Simulation summary

compound & space group & theory & modulus of rigidity [GPa] & elastic modulus (E) [GPa] & Poisson's ratio ν & mass density [g/cm3] & bulk modulus under hydrostatic loading [GPa] & Ranganathan–Ostoja-Starzewski anisotropy index \\
\hline
MnNiAs & Pnma & r2SCAN & 39.9 & 108 & 0.36 & 7.53 & 124 & 0.56 \\
BaCdP$_{2}$O$_{7}$ & No. 2 & r2SCAN & 29.4 & 77.9 & 0.32 & 4.70 & 71.6 & 0.89 \\
Y$_{2}$Ga$_{3}$Si & No. 25 & r2SCAN & 66.4 & 159 & 0.20 & 5.69 & 85.4 & 0.16 \\
LaFe$_{3}$ & No. 166 & r2SCAN & 34.5 & 90.9 & 0.32 & 7.54 & 81.8 & 0.42 \\